Relaxed structures from a DFT study of these cases:
- Au on Si's site with added H near the interface of HfO2/SiO2 on Si0.75Ge0.25(001) strained to Si
- Au on Si's site near the interface of HfO2/SiO2 on Si0.75Ge0.25(001) strained to Si

They can include metastable forms and reference structures, such as a clean host or a free molecule. Learned potentials proposed many of the starting structures, and made any amorphous part.

A periodic cell (AuGe22H4Hf33O130Si99, charge -1), relaxed in r2SCAN:
289
Lattice="10.8885 0 0 0 10.8885 0 1.0626 -0.3853 38.1647" pbc="T T T"
O 2.838 2.768 0.052
O 8.306 8.136 0.104
Si 4.041 3.868 0.217
Si 9.469 9.274 0.198
Si 1.592 1.752 0.326
Si 1.993 7.063 0.295
Si 4.064 9.391 0.277
Si 7.2 6.984 0.4
Si 7.496 1.804 0.484
Si 9.137 3.574 0.482
Ge 2.823 0.06 1.539
Si 0.237 8.143 1.493
Si 8.506 0.053 1.63
Si 5.669 2.779 1.593
Si 3.063 5.508 1.634
Ge 5.583 8.185 1.627
Ge 8.298 5.394 1.73
Ge 0.064 2.759 1.76
Si 4.289 1.388 2.93
Ge 1.553 4.215 2.997
Si 9.803 6.797 2.957
Si 1.512 9.524 2.964
Ge 7.013 9.619 2.967
Si 6.907 4.088 3.124
Si 4.33 6.806 3.104
Si 9.759 1.295 3.167
Ge 8.398 8.166 4.345
Si 5.611 0.06 4.363
Ge 2.924 2.738 4.359
Si 8.34 2.717 4.421
Si 0.198 5.517 4.43
Si 2.904 8.201 4.361
Si 0.247 -0.045 4.464
Si 5.64 5.464 4.504
Si 4.274 9.567 5.74
Si 1.571 1.369 5.798
Si 6.977 1.373 5.758
Si 4.249 4.106 5.789
Si 9.73 4.103 5.768
Si 7.035 6.822 5.801
Si 1.561 6.859 5.758
Si 9.736 9.523 5.78
Ge 5.61 2.721 7.149
Si 5.647 8.204 7.112
Si 2.948 0.04 7.153
Ge 8.358 0.01 7.152
Si 11.081 2.737 7.156
Ge 2.892 5.481 7.17
Si 8.411 5.481 7.159
Ge 11.064 8.152 7.182
Ge 7.004 4.138 8.529
Si 4.304 6.869 8.506
Si 7.004 9.5 8.53
Si 4.274 1.36 8.566
Si 9.728 1.388 8.552
Si 1.528 4.093 8.556
Si 9.721 6.797 8.61
Ge 1.554 9.579 8.558
Si 5.654 -0.036 9.878
Si 11.054 0.039 9.948
Si 2.976 2.809 9.902
Si 5.641 5.543 9.883
Ge 8.293 2.688 9.984
Si 11.068 5.42 9.97
Ge 2.941 8.167 9.97
Si 8.361 8.194 9.954
Si 1.607 1.406 11.179
Si 4.443 4.116 11.25
Si 6.839 1.323 11.335
Si 9.659 4.101 11.322
Si 1.556 6.771 11.342
Si 6.996 6.833 11.303
Si 4.35 9.552 11.305
Si 9.68 9.579 11.365
Ge 3.007 0.115 12.589
Ge 11.06 2.659 12.559
Si 3.055 5.462 12.678
Si 11.085 8.181 12.722
Si 8.254 0.044 12.813
Au 5.671 2.773 12.842
Ge 8.313 5.48 12.752
Ge 5.677 8.185 12.758
Ge 1.616 4.043 13.886
Si 1.644 9.585 13.884
Si 9.739 1.346 14.081
Si 9.747 6.846 14.106
Si 4.399 1.244 14.175
Si 4.248 6.862 14.184
Si 6.979 4.18 14.261
Ge 7.015 9.539 14.363
Si 2.684 2.442 15.241
Si 10.98 5.215 15.238
Si 0.533 0.172 15.303
Si 8.729 3.04 15.352
Si 3.224 8.685 15.361
Si 5.896 5.826 15.512
Si 5.003 10.305 15.496
Si 8.265 7.883 15.652
O 1.539 1.382 15.763
O 9.914 4.093 15.859
O 7.002 6.923 16.021
H 0.862 5.843 16.336
O 3.072 3.285 16.589
O 8.205 2.23 16.688
O 11.189 10.234 16.72
O 2.431 8.567 16.839
O 5.12 5.442 16.908
H 5.271 10.641 16.927
O 8.942 8.13 17.145
Si 1.275 9.346 17.682
Si 2.599 3.381 18.122
O 6.47 3.555 18.103
Si 7.866 2.735 18.175
O 10.046 5.93 18.172
O 1.074 3.975 18.257
Si 5.308 4.664 18.29
Si 9.797 7.519 18.377
O 11.22 8.277 18.459
O 9.221 3.492 18.704
O 2.694 1.913 18.775
O 3.822 4.227 18.811
Si 10.51 4.504 18.806
O 1.998 10.26 18.819
O 7.475 1.503 19.131
O 5.936 5.587 19.476
Si 2.073 0.743 19.67
O 8.994 7.728 19.813
O 0.563 1.245 20.04
O 6.668 10.073 20.148
Si 7.534 0.549 20.412
O 10.736 4.757 20.387
O 9.122 0.241 20.631
O 2.92 0.556 21.038
Si 6.379 5.18 20.974
Si 10.397 1.019 21.212
O 7.825 4.532 21.264
Si 9.191 7.981 21.399
Hf 6 8.787 21.457
O 5.282 4.141 21.608
O 6.372 6.648 21.693
O 7.064 1.216 21.804
O 3.248 5.747 21.829
O 10.352 8.949 21.775
Hf 9.722 4.458 21.975
O 10.041 2.408 22.058
O 4.151 8.221 22.065
O 7.845 8.557 22.225
O 2.84 3.132 22.328
O 9.325 6.574 22.262
O 1.548 7.69 22.315
Si 3.882 4.352 22.351
O 11.062 0.276 22.497
Si 3.01 7.173 22.536
O 5.401 10.258 22.732
Hf 3.137 1.021 22.936
O 11.287 4.803 23.311
Hf 0.693 9.227 23.29
Hf 7.575 6.617 23.496
O 2.587 9.945 23.456
Hf 6.574 0.839 23.684
O 4.894 1.94 23.738
O 1.591 1.804 23.903
O 3.835 4.583 24.012
O 6.463 4.988 23.988
Hf 10.434 1.532 24.108
O 8.854 4.852 24.124
O 8.407 1.969 24.164
O 3.339 7.189 24.212
O 5.875 7.595 24.221
Hf 1.841 3.817 24.333
Hf 4.442 9.176 24.28
O 11.458 7.82 24.825
Hf 10.423 6.024 24.889
O 10.628 10.594 24.892
O 8.722 7.443 24.952
O 6.218 10.134 25.048
Hf 5.033 5.906 25.148
O 3.715 0.323 25.224
Hf 7.502 3.592 25.172
O 10.993 3.059 25.419
O 1.372 5.469 25.629
O 6.575 1.658 25.7
Hf 4.535 2.184 25.871
O 2.712 2.999 26.062
O 5.583 3.995 26.1
Hf 2.151 7.305 26.169
O 3.711 8.759 26.188
O 6.694 6.258 26.489
O 3.752 6.008 26.67
O 8.598 9.757 26.683
O 9.784 5.984 26.767
Hf 6.815 -0.255 26.91
Hf 8.292 7.572 26.942
Hf 10.518 10.408 26.945
O 1.451 0.761 27.007
O 1.276 9.108 27.028
O 7.992 3.743 27.066
Hf 3.018 10.461 27.06
O 9.919 1.438 27.193
Hf 0.934 2.701 27.313
O 4.687 0.882 27.512
O 6.484 8.808 27.712
Hf 6.504 4.901 28.052
O 1.94 6.892 28.231
O 9.967 7.933 28.179
O 7.261 1.121 28.347
O 10.385 3.9 28.358
Hf 8.872 2.482 28.535
O 2.232 3.78 28.477
O 4.896 3.662 28.623
Hf 3.374 5.458 28.653
O 8.018 6.157 28.709
Hf 9.95 5.841 28.906
O 5.218 6.378 29.007
O 2.766 9.708 29.026
O 10.613 10.321 29.03
Hf 0.827 8.498 29.135
Hf 5.59 1.867 29.359
O 0.917 1.853 29.502
Hf 5.755 8.318 29.542
O 7.292 3.454 29.56
O 5.404 10.476 29.82
O 3.72 1.495 30.049
O 11.063 6.922 30.269
O 9.272 1.868 30.429
Hf 2.348 2.956 30.355
O 2.894 5.099 30.538
O 7.373 8.191 30.517
Hf 10.892 0.476 30.74
Hf 3.6 10.352 30.677
O 9.529 4.654 30.886
O 4.394 8.458 31.042
O 0.908 9.347 31.043
O 5.84 2.493 31.39
Hf 7.92 3.23 31.55
O 1.938 0.841 31.753
O 1.042 3.672 31.806
Si 10.564 4.489 32.107
Si 7.7 8.388 32.087
O 3.489 3.364 32.224
O 7.06 4.917 32.216
O 9.16 7.825 32.35
Hf 11.154 7.854 32.298
O 9.87 0.079 32.429
O 2.38 7.197 32.411
O 7.452 9.936 32.458
Hf 2.5 5.168 32.615
Si 4.821 2.586 32.666
O 7.792 1.687 32.774
O 11.222 5.797 32.775
O 6.487 7.576 32.901
O 3.199 9.822 32.853
O 4.252 1.099 33.028
Si 8.395 0.23 33.072
Si 2.737 0.461 33.143
O 4.711 5.928 33.087
Hf 4.04 7.936 33.115
O 9.736 3.572 33.2
Si 6.361 5.922 33.236
O 5.431 3.307 33.995
O 11.181 8.713 34.081
O 1.909 0.767 34.456
O 2.428 5.177 34.573
O 7.171 5.823 34.647
O 8.244 0.047 34.693
Si 9.961 3.42 34.867
O 3.4 7.589 34.965
O 11.491 2.871 35.19
O 8.766 2.491 35.394
O 9.622 4.901 35.401
O 9.242 7.456 35.377
O 3.471 2.532 35.458
Si 5.098 2.787 35.525
Si 10.74 8.127 35.515
Si 1.94 1.951 35.578
Si 8.473 6.048 35.608
Si 2.423 6.428 35.598
Si 7.787 1.223 35.706
O 6.175 1.549 35.652
O 11.801 6.957 35.86
O 5.433 3.786 36.767
O 10.804 9.201 36.758
O 1.845 1.263 37.037
O 2.829 5.857 37.063
O 7.86 5.973 37.105
O 8.116 0.759 37.204
H 5.776 9.577 37.23
H 10.69 3.617 37.322
O 4.014 7.907 37.956

A periodic cell (AuGe22H4Hf33O130Si99, net moment 1 μB), relaxed in r2SCAN:
289
Lattice="10.8885 0 0 0 10.8885 0 1.0626 -0.3853 38.1647" pbc="T T T"
O 2.836 2.768 0.071
O 8.306 8.135 0.121
Si 4.042 3.865 0.212
Si 9.47 9.272 0.192
Si 1.59 1.75 0.32
Si 1.995 7.059 0.285
Si 4.066 9.39 0.268
Si 7.201 6.98 0.395
Si 7.499 1.802 0.475
Si 9.14 3.573 0.476
Ge 2.824 0.057 1.531
Si 0.239 8.139 1.485
Si 8.509 0.052 1.623
Si 5.671 2.775 1.589
Si 3.065 5.507 1.628
Ge 5.583 8.181 1.62
Ge 8.298 5.388 1.726
Ge 0.062 2.755 1.757
Si 4.292 1.38 2.921
Si 9.805 6.792 2.947
Ge 1.554 4.213 2.985
Si 1.513 9.521 2.954
Ge 7.015 9.617 2.956
Si 6.904 4.085 3.118
Si 4.329 6.805 3.097
Si 9.759 1.292 3.162
Ge 2.927 2.736 4.344
Ge 8.399 8.162 4.333
Si 5.611 0.048 4.357
Si 8.335 2.711 4.412
Si 0.197 5.51 4.421
Si 2.902 8.197 4.353
Si 5.641 5.466 4.498
Si 0.249 10.839 4.454
Si 6.976 1.363 5.747
Si 1.559 6.855 5.746
Si 4.276 9.553 5.736
Si 1.577 1.364 5.78
Si 4.248 4.105 5.776
Si 9.724 4.097 5.753
Si 7.037 6.824 5.794
Si 9.738 9.515 5.766
Si 2.95 0.032 7.139
Ge 8.357 -0.004 7.141
Ge 5.607 2.716 7.134
Si 11.081 2.73 7.128
Si 8.412 5.48 7.148
Si 5.649 8.194 7.118
Ge 2.891 5.48 7.16
Ge 11.063 8.146 7.174
Si 4.273 1.357 8.548
Si 9.746 1.368 8.521
Si 1.506 4.099 8.525
Ge 7.003 4.13 8.508
Si 4.305 6.849 8.509
Si 7.005 9.497 8.531
Ge 1.561 9.569 8.544
Si 9.717 6.796 8.601
Si 5.664 -0.015 9.876
Si 11.051 0.017 9.938
Ge 8.339 2.7 9.939
Si 2.926 2.786 9.856
Si 5.634 5.5 9.897
Si 11.072 5.428 9.962
Ge 2.957 8.173 9.967
Si 8.349 8.172 9.957
Si 1.59 1.397 11.168
Si 4.351 4.078 11.215
Si 6.912 1.344 11.293
Si 9.673 4.099 11.312
Si 1.565 6.782 11.327
Si 6.984 6.803 11.309
Si 4.371 9.562 11.299
Si 9.677 9.561 11.354
Ge 3.025 0.139 12.568
Ge 11.06 2.656 12.558
Si 3.043 5.466 12.69
Si 11.089 8.174 12.725
Si 8.27 0.043 12.815
Au 5.694 2.799 12.802
Ge 8.291 5.429 12.754
Ge 5.685 8.183 12.754
Ge 1.591 4.06 13.884
Si 1.661 9.6 13.876
Si 9.753 1.339 14.08
Si 9.733 6.823 14.106
Si 4.368 1.308 14.192
Si 4.252 6.879 14.182
Si 6.991 4.11 14.333
Ge 7.024 9.534 14.354
Si 0.545 0.174 15.304
Si 2.657 2.495 15.263
Si 10.974 5.217 15.26
Si 8.765 2.999 15.407
Si 3.24 8.722 15.365
Si 5.862 5.804 15.529
Si 5.037 10.354 15.484
Si 8.263 7.866 15.654
O 1.555 1.383 15.751
O 9.933 4.076 15.878
O 7.015 6.871 15.98
H 0.87 5.858 16.339
O 3.049 3.322 16.604
O 8.25 2.182 16.73
O 11.197 10.233 16.708
O 2.45 8.599 16.832
O 5.091 5.463 16.926
H 5.312 10.699 16.909
O 8.933 8.113 17.138
Si 1.278 9.353 17.69
O 6.49 3.577 18.021
Si 7.868 2.737 18.2
Si 2.596 3.386 18.153
O 10.046 5.925 18.163
O 1.076 3.987 18.279
Si 5.318 4.66 18.3
Si 9.794 7.512 18.382
O 11.222 8.268 18.43
O 9.222 3.498 18.715
O 2.687 1.902 18.761
O 3.84 4.207 18.826
Si 10.509 4.514 18.835
O 1.989 10.264 18.825
O 7.421 1.543 19.169
O 5.961 5.568 19.477
Si 2.072 0.747 19.688
O 8.995 7.733 19.807
O 0.565 1.254 20.048
O 6.658 10.082 20.152
Si 7.523 0.556 20.43
O 10.733 4.781 20.405
O 9.12 0.262 20.598
O 2.926 0.559 21.043
Si 6.386 5.183 20.991
Si 10.388 1.028 21.215
O 7.829 4.527 21.268
Si 9.191 7.989 21.4
Hf 5.994 8.801 21.477
O 5.282 4.148 21.612
O 6.379 6.659 21.688
O 7.076 1.208 21.829
O 3.248 5.75 21.828
O 10.362 8.953 21.752
Hf 9.718 4.463 22
O 4.145 8.224 22.05
O 10.036 2.416 22.057
O 7.85 8.573 22.225
O 2.846 3.132 22.331
O 9.319 6.582 22.259
O 1.545 7.691 22.313
Si 3.882 4.357 22.358
O 11.038 0.276 22.499
Si 3.009 7.178 22.534
O 5.384 10.273 22.744
Hf 3.145 1.024 22.953
O 11.29 4.81 23.317
Hf 0.688 9.227 23.289
Hf 7.576 6.633 23.505
O 2.579 9.947 23.456
Hf 6.573 0.841 23.71
O 4.898 1.951 23.753
O 1.587 1.804 23.899
O 3.832 4.592 24.016
O 6.465 5.001 23.985
Hf 10.43 1.531 24.118
O 8.856 4.859 24.121
O 8.406 1.977 24.172
O 3.34 7.198 24.21
O 5.873 7.609 24.213
Hf 1.841 3.818 24.34
Hf 4.432 9.184 24.292
O 11.458 7.82 24.823
Hf 10.425 6.027 24.9
O 10.627 10.593 24.895
O 8.726 7.449 24.957
Hf 5.033 5.914 25.148
O 6.214 10.136 25.059
O 3.711 0.327 25.222
Hf 7.499 3.6 25.175
O 10.994 3.063 25.421
O 1.373 5.47 25.636
O 6.577 1.661 25.715
Hf 4.537 2.19 25.886
O 2.711 3 26.064
O 5.582 4.002 26.093
Hf 2.15 7.307 26.172
O 3.709 8.762 26.195
O 6.694 6.26 26.486
O 3.754 6.013 26.671
O 8.595 9.76 26.689
O 9.783 5.984 26.774
Hf 6.81 -0.258 26.924
Hf 8.29 7.577 26.949
Hf 10.514 10.41 26.949
O 1.447 0.764 27.008
O 1.272 9.108 27.03
O 7.99 3.746 27.068
Hf 3.012 10.464 27.065
O 9.916 1.442 27.193
Hf 0.93 2.703 27.317
O 4.685 0.877 27.515
O 6.487 8.8 27.718
Hf 6.502 4.903 28.052
O 1.938 6.893 28.233
O 9.964 7.933 28.184
O 7.26 1.119 28.356
O 10.383 3.901 28.363
Hf 8.869 2.483 28.537
O 2.232 3.778 28.479
O 4.895 3.653 28.611
Hf 3.37 5.458 28.652
O 8.014 6.159 28.711
Hf 9.946 5.841 28.911
O 5.215 6.373 29.009
O 2.761 9.709 29.027
O 10.611 10.322 29.033
Hf 0.825 8.499 29.137
Hf 5.589 1.867 29.361
O 0.915 1.853 29.504
Hf 5.755 8.312 29.547
O 7.289 3.456 29.561
O 5.402 10.468 29.817
O 3.72 1.492 30.054
O 11.061 6.922 30.274
O 9.269 1.869 30.433
Hf 2.347 2.954 30.357
O 2.897 5.097 30.539
O 7.373 8.186 30.523
Hf 10.89 0.476 30.742
Hf 3.599 10.348 30.677
O 9.525 4.655 30.891
O 4.391 8.453 31.045
O 0.907 9.347 31.045
O 5.839 2.491 31.393
Hf 7.917 3.229 31.55
O 1.936 0.842 31.756
O 1.041 3.673 31.806
Si 10.563 4.489 32.108
Si 7.698 8.388 32.092
O 3.487 3.363 32.228
O 7.06 4.916 32.221
Hf 11.151 7.852 32.295
O 9.868 0.077 32.431
O 2.378 7.197 32.414
O 9.158 7.827 32.361
O 7.447 9.937 32.46
Hf 2.499 5.168 32.612
Si 4.819 2.585 32.666
O 7.791 1.69 32.783
O 11.219 5.797 32.779
O 6.484 7.576 32.907
O 3.2 9.821 32.855
O 4.251 1.1 33.038
Si 8.393 0.23 33.071
Si 2.737 0.46 33.144
O 4.709 5.927 33.091
Hf 4.04 7.935 33.113
O 9.738 3.57 33.204
Si 6.358 5.922 33.237
O 5.429 3.307 33.997
O 11.186 8.708 34.085
O 1.91 0.765 34.46
O 2.422 5.171 34.574
O 8.245 0.044 34.695
O 7.17 5.821 34.65
Si 9.961 3.418 34.865
O 3.4 7.587 34.97
O 11.489 2.87 35.201
O 8.769 2.489 35.406
O 9.622 4.897 35.408
O 9.244 7.453 35.388
O 3.471 2.53 35.473
Si 5.098 2.784 35.522
Si 10.743 8.122 35.513
Si 1.939 1.95 35.576
Si 8.474 6.044 35.604
Si 2.422 6.424 35.593
Si 7.787 1.221 35.702
O 6.175 1.549 35.66
O 11.804 6.957 35.877
O 5.433 3.783 36.77
O 10.802 9.199 36.76
O 1.843 1.261 37.04
O 2.833 5.85 37.061
O 7.861 5.968 37.107
O 8.113 0.754 37.204
H 5.782 9.576 37.226
H 10.703 3.629 37.326
O 4.015 7.906 37.959

A periodic cell (AuGe22H4Hf33O130Si99, charge +1), relaxed in r2SCAN:
289
Lattice="10.8885 0 0 0 10.8885 0 1.0626 -0.3853 38.1647" pbc="T T T"
O 2.841 2.772 0.092
O 8.315 8.136 0.144
Si 4.049 3.868 0.203
Si 9.478 9.273 0.182
Si 1.593 1.753 0.312
Si 2.003 7.057 0.271
Si 4.077 9.393 0.259
Si 7.209 6.978 0.387
Si 7.505 1.802 0.462
Si 9.148 3.573 0.465
Ge 2.832 0.058 1.529
Si 0.249 8.14 1.481
Si 8.518 0.056 1.62
Si 5.681 2.776 1.585
Si 3.073 5.51 1.626
Ge 5.592 8.184 1.622
Ge 8.306 5.383 1.726
Ge 0.066 2.758 1.758
Si 4.301 1.382 2.913
Si 9.814 6.791 2.935
Si 1.52 9.522 2.948
Ge 7.025 9.62 2.948
Ge 1.561 4.216 2.976
Si 6.911 4.083 3.116
Si 4.335 6.808 3.093
Si 9.765 1.294 3.16
Ge 2.935 2.738 4.342
Ge 8.409 8.16 4.332
Si 5.621 0.051 4.359
Si 8.343 2.711 4.413
Si 0.202 5.51 4.42
Si 2.909 8.202 4.353
Si 5.646 5.466 4.494
Si 0.259 10.84 4.451
Si 6.987 1.363 5.747
Si 1.564 6.857 5.739
Si 4.284 9.558 5.731
Si 1.586 1.366 5.776
Si 4.253 4.107 5.771
Si 9.732 4.096 5.752
Si 7.044 6.821 5.786
Si 9.748 9.515 5.759
Si 2.96 0.038 7.141
Ge 8.37 -0.007 7.144
Si 0.203 2.73 7.128
Ge 5.613 2.718 7.133
Si 8.418 5.476 7.147
Si 5.658 8.195 7.111
Ge 2.894 5.482 7.161
Ge 11.07 8.148 7.177
Si 9.76 1.366 8.521
Si 1.514 4.098 8.529
Ge 7.004 4.13 8.505
Si 4.306 6.861 8.496
Si 7.019 9.488 8.524
Ge 1.571 9.574 8.538
Si 4.285 1.361 8.551
Si 9.722 6.793 8.597
Si 5.677 -0.026 9.864
Si 11.07 0.018 9.95
Ge 8.342 2.692 9.937
Si 2.941 2.792 9.862
Si 5.638 5.517 9.886
Si 11.073 5.426 9.962
Ge 2.961 8.18 9.971
Si 8.36 8.167 9.959
Si 1.611 1.403 11.179
Si 4.351 4.125 11.213
Si 6.935 1.303 11.291
Si 9.672 4.09 11.308
Si 1.562 6.787 11.319
Si 6.983 6.804 11.307
Si 4.384 9.565 11.298
Si 9.693 9.552 11.352
Ge 3.072 0.163 12.584
Ge 11.062 2.654 12.567
Si 3.028 5.485 12.689
Si 11.097 8.168 12.723
Si 8.287 0.014 12.817
Au 5.662 2.764 12.762
Ge 8.256 5.395 12.75
Ge 5.688 8.181 12.76
Ge 1.593 4.061 13.884
Si 1.677 9.611 13.874
Si 9.753 1.329 14.079
Si 9.728 6.799 14.096
Si 4.237 6.895 14.181
Si 4.426 1.319 14.27
Si 6.922 4.072 14.349
Ge 7.031 9.512 14.359
Si 0.558 0.18 15.307
Si 2.675 2.522 15.281
Si 10.956 5.198 15.261
Si 8.732 2.967 15.413
Si 3.239 8.735 15.382
Si 5.812 5.795 15.543
Si 5.069 10.339 15.529
O 1.597 1.373 15.723
Si 8.261 7.833 15.652
O 9.888 4.067 15.843
O 7.035 6.799 15.937
H 0.843 5.834 16.346
O 3.033 3.353 16.618
O 8.229 2.159 16.737
O 11.203 10.241 16.702
O 2.443 8.603 16.834
O 5.058 5.485 16.947
H 5.359 10.656 16.956
O 8.919 8.092 17.129
Si 1.27 9.357 17.702
O 6.474 3.586 17.98
Si 7.845 2.739 18.206
Si 2.58 3.39 18.175
O 10.037 5.92 18.156
O 1.058 3.985 18.28
Si 5.306 4.662 18.315
Si 9.781 7.504 18.388
O 11.206 8.267 18.413
O 2.674 1.896 18.748
O 9.205 3.5 18.698
O 3.83 4.205 18.842
Si 10.492 4.512 18.848
O 1.983 10.265 18.829
O 7.38 1.56 19.18
O 5.967 5.56 19.479
Si 2.068 0.749 19.7
O 8.981 7.732 19.801
O 0.562 1.258 20.052
O 6.648 10.085 20.149
Si 7.511 0.558 20.434
O 10.718 4.781 20.409
O 9.113 0.278 20.566
O 2.929 0.562 21.044
Si 6.387 5.186 21.002
Si 10.375 1.032 21.214
O 7.827 4.523 21.264
Si 9.185 7.993 21.399
Hf 5.988 8.811 21.489
O 5.278 4.152 21.612
O 6.382 6.666 21.685
O 10.366 8.952 21.727
O 7.08 1.202 21.839
O 3.246 5.751 21.825
Hf 9.709 4.464 22.017
O 4.138 8.226 22.035
O 10.026 2.421 22.053
O 7.851 8.584 22.225
O 2.847 3.132 22.331
O 9.31 6.586 22.254
O 1.541 7.691 22.309
Si 3.879 4.36 22.361
O 11.011 0.273 22.498
Si 3.005 7.18 22.53
O 5.37 10.284 22.749
Hf 3.148 1.026 22.962
O 11.289 4.814 23.316
Hf 0.682 9.226 23.282
Hf 7.575 6.645 23.511
O 2.569 9.949 23.452
Hf 6.57 0.843 23.721
O 4.898 1.96 23.759
O 1.579 1.803 23.892
O 3.828 4.598 24.016
O 6.464 5.011 23.98
Hf 10.424 1.53 24.122
O 8.854 4.864 24.117
O 8.401 1.983 24.174
O 3.338 7.205 24.206
O 5.869 7.619 24.206
Hf 1.837 3.819 24.34
Hf 4.423 9.19 24.296
O 11.457 7.821 24.819
Hf 10.424 6.029 24.904
O 10.624 10.592 24.895
O 8.728 7.455 24.959
Hf 5.03 5.92 25.145
O 6.209 10.138 25.063
O 3.706 0.33 25.216
Hf 7.495 3.605 25.175
O 10.991 3.066 25.419
O 1.372 5.472 25.636
O 6.576 1.664 25.721
Hf 4.535 2.196 25.892
O 2.707 3 26.062
O 5.579 4.007 26.088
Hf 2.147 7.31 26.171
O 3.706 8.765 26.196
O 6.693 6.261 26.481
O 3.752 6.018 26.669
O 8.591 9.762 26.69
O 9.78 5.984 26.775
Hf 6.804 -0.259 26.929
Hf 10.509 10.411 26.948
O 1.443 0.766 27.008
Hf 8.287 7.58 26.952
O 1.267 9.109 27.028
O 7.987 3.748 27.067
Hf 3.007 10.466 27.065
O 9.913 1.444 27.19
Hf 0.926 2.705 27.316
O 4.681 0.874 27.515
O 6.487 8.795 27.718
Hf 6.498 4.905 28.049
O 1.932 6.892 28.232
O 9.961 7.933 28.186
O 7.258 1.118 28.358
O 10.379 3.901 28.364
Hf 8.865 2.484 28.535
O 2.23 3.777 28.479
O 4.893 3.647 28.602
Hf 3.364 5.46 28.648
O 8.01 6.159 28.71
Hf 9.942 5.841 28.911
O 5.211 6.369 29.008
O 2.756 9.708 29.023
O 10.608 10.323 29.033
Hf 0.822 8.5 29.134
Hf 5.587 1.868 29.358
O 0.913 1.853 29.506
Hf 5.756 8.307 29.546
O 7.285 3.457 29.561
O 5.397 10.46 29.811
O 3.72 1.49 30.058
O 11.057 6.924 30.276
O 9.265 1.87 30.433
Hf 2.347 2.952 30.355
O 2.897 5.098 30.538
O 7.373 8.184 30.525
Hf 10.887 0.477 30.74
Hf 3.596 10.344 30.672
O 9.522 4.654 30.894
O 4.389 8.449 31.046
O 0.909 9.349 31.044
O 5.841 2.487 31.394
Hf 7.916 3.228 31.546
O 1.936 0.843 31.759
O 1.042 3.675 31.806
Si 10.563 4.49 32.108
Si 7.697 8.391 32.093
O 3.487 3.364 32.229
O 7.061 4.915 32.225
Hf 11.149 7.852 32.286
O 9.868 0.077 32.432
O 2.377 7.197 32.416
O 9.156 7.832 32.37
O 7.443 9.94 32.46
Hf 2.498 5.169 32.604
Si 4.819 2.585 32.664
O 7.793 1.695 32.793
O 11.218 5.798 32.781
O 6.484 7.578 32.91
O 3.203 9.822 32.857
Si 8.393 0.231 33.068
Si 2.739 0.46 33.142
O 4.251 1.105 33.051
O 4.709 5.927 33.094
Hf 4.041 7.936 33.106
O 9.744 3.569 33.209
Si 6.358 5.924 33.235
O 5.431 3.308 33.996
O 11.195 8.703 34.085
O 1.914 0.765 34.463
O 2.419 5.168 34.574
O 8.248 0.042 34.695
O 7.17 5.823 34.653
Si 9.964 3.417 34.863
O 3.403 7.588 34.973
O 11.491 2.871 35.212
O 8.778 2.488 35.419
O 9.624 4.894 35.417
O 9.249 7.453 35.4
O 3.475 2.531 35.489
Si 5.102 2.784 35.515
Si 10.751 8.118 35.507
Si 1.942 1.952 35.571
Si 8.477 6.043 35.597
Si 2.425 6.424 35.583
Si 7.791 1.22 35.694
O 6.179 1.553 35.668
O 11.811 6.959 35.895
O 5.437 3.783 36.77
O 10.803 9.201 36.758
O 1.845 1.264 37.042
O 2.842 5.846 37.057
O 7.865 5.969 37.108
O 8.113 0.747 37.203
H 5.795 9.58 37.22
H 10.726 3.645 37.328
O 4.026 7.906 37.965
